Task: estimate the r²SCAN on HSE06 geometries result for the vacancy-Y pair (v(N)–Y(Al)) in wurtzite AlN (No. 186) (charge +2, spin 1/2, about Cs symmetry, nucleus: Al with 4 N at 1.82 to 2.22 Å, 3.82 Å from the atom with the most spin) (remark: the isotropic part lacks core polarization).
Answer: isotropic ²⁷Al HFCC -5.21 MHz and b(²⁷Al) = (A_∥ − A_iso)/2 1.44 MHz

Q: What does r²SCAN+rVV10 give for the reaction Ge-Se + HBr → Ge-Br + H-Se of one molecule with one Ge-Se bond in GeSe₂ glass (single 2.5 Å bond picked for low TS energy, attacked Ge 3-fold coordinated by Se, leaving Se 2-fold coordinated by Ge, bond angle at that Se 93°) (remark: this method missed its lab check on reaction energies; a learned potential made the glass)?
A: The Gibbs free energy of reaction at 25 °C with each gas at 1 bar is 0.29 eV, the Gibbs free energy of reaction at 400 °C with each gas at 1 bar is 0.84 eV and the Gibbs free energy of reaction at 900 °C with each gas at 1 bar is 1.52 eV.

Task: estimate the r²SCAN+rVV10 on rescaled rev-vdW-DF2 geometries result for an atomic F overlayer on RuAl(110) with mixed Al/Ru termination (F coverage of 10.5 atoms/nm²) (remark: the same calculation in rev-vdW-DF2 missed its lab check on pure metals; the slab may have a lower magnetic state; metastable, as a structure with a displaced host atom lies over 1 eV lower).
Answer: E_ads per F atom vs. gas-phase HF − ½ H₂, negative when exothermic -1.05 eV

Task: estimate the HSE06 on r²SCAN geometries result for an O atom (bonded to 4 In; 3.80 Å from the defect) at interstitial H (charge -1; as a hydroxyl; nearest metals In at 2.6 Å, In at 2.6 Å, In at 2.7 Å, In at 2.7 Å and In at 3.1 Å) in indium gallium oxide (amorphous, 3 In per 1 Ga) (remark: such values missed their lab check; a learned potential made the glass; metals trap two of the electrons, and in HSE06 such forms are almost never as stable as charge +1; includes a lasting rearrangement of the glass).
Answer: nuclear quadrupole coupling constant C_Q of ¹⁷O -1.82 MHz